First-principles data

AlGa3P4 (P-43m) by MACE-MPA-0+D3(BJ) (machine-learned potential) → energy of mixing from AlP and GaP in the F-43m structure 3.331 meV/atom
AlGaP2 (P-4m2) by GFN1-xTB (tight binding) → energy of mixing from AlP and GaP in the F-43m structure -46.38 meV/atom